Pd4Sr3Sb4 (space group #47), 121Sb Mössbauer resonance; r2SCAN+rVV10; ⟨δ⟩ relative to InSb: 1.31 mm/s
Ni2SmSb2 (space group #129), 121Sb Mössbauer resonance; DFT-r2SCAN; ⟨δ⟩ relative to InSb: 1.36 mm/s
BaAgAuSb2 (space group P4/nmm), 121Sb Mössbauer spectrum; r2SCAN+rVV10; ⟨δ⟩ relative to InSb: -0.53 mm/s
BaPtSb2 (space group Cmcm), 121Sb Mössbauer spectrum; r2SCAN+rVV10; ⟨δ⟩ relative to InSb: -0.35 mm/s
PtCoSb6 (space group #12), 121Sb Mössbauer resonance; r2SCAN+rVV10; ⟨δ⟩ relative to InSb: -0.98 mm/s
hexagonal GeSb4Te7, 121Sb Mössbauer resonance; r2SCAN+rVV10; ⟨δ⟩ relative to InSb: -6.07 mm/s
CuRh4Ca2Sb3 (space group #115), 121Sb Mössbauer resonance; DFT-r2SCAN; ⟨δ⟩ relative to InSb: 1.96 mm/s
ScY3Sb4 (space group #65), 121Sb Mössbauer resonance; r2SCAN+rVV10; ⟨δ⟩ relative to InSb: 1.41 mm/s